DFT results

When pyrite-type rhodium dioxide is calculated with DFT-r2SCAN, the calculated band gap is 0.00 eV. When Ti₅SrO₁₁ in Pnma, orthorhombic is calculated with DFT-HSE06, the calculated band gap is 4.09 eV.